{"formula": "CF4 adsorbed on α-cristobalite SiO2(101) with 4.9 Si-CH3 per nm²", "case": "coverage 0.61 per nm², intact", "xc": "rev-vdW-DF2//r2SCAN+rVV10", "remark": "not checked against measurements", "adsorption energy (negative if bound) [eV]": -0.13}